Q: What does r2SCAN give for rhodium ditelluride (RhTe$_2$) in Pa$\bar{3}$, No. 205?
A: The crystal density is 8.66 g/cm3, the energy above the convex hull of competing phases is 37 meV/atom, the energy of cohesion is 3.76 eV per atom and the electronic density of states at the Fermi level N(E$_F$) is 0.66 per eV per atom.
Experimentally, it has a density of 8.89 g/cm³ (pyrite, polycrystal, X-ray density from lattice parameter).

Q: What does HSE06, with the vacuum from r²SCAN+rVV10 give for a K$_4$Li$_2$BiSb(100) slab in Pmma, No. 51?
A: The ionisation energy (IE) of the most stable crystal face calculated with HSE06 is 1.94 eV and the electron affinity (EA) from the HSE06 hybrid functional is 0.90 eV.